According to r2SCAN, AlB2Sb3 (P-6m2) (remark: doubtful: it includes the strain energy of another functional's geometry) has a formation energy of 0.51 eV/atom.
At the PBE+D3 level, CeAsP (P4/nmm, no. 129) (remark: doubtful: it includes the strain energy of another functional's geometry) shows a formation energy of -1.05 eV/atom.
At the r2SCAN level, As2Sn2O7 (Fd-3m) shows a formation energy of -1.15 eV/atom.
According to LDA, Pb2ZrSnO6 (P4mm) has a formation energy of -2.29 eV/atom.
According to PBEsol, rock-salt LaP (Fm-3m) has a formation energy of -1.57 eV/atom. When LaP (Fm-3m) is measured, the formation enthalpy is -72.2 kcal/mol, or -1.57 eV/atom (NaCl type).
At the revTPSS level, SiSn (F4̄3m, no. 216) (remark: doubtful: it includes the strain energy of another functional's geometry) shows a formation energy of 0.16 eV/atom.
According to PBE, NbVO₄ (P4̄m2, no. 115) has a formation energy of -2.38 eV/atom.
At the optB88-vdW level, InBN2 (R3m) (remark: doubtful: it includes the strain energy of another functional's geometry) shows a formation energy of -0.12 eV/atom.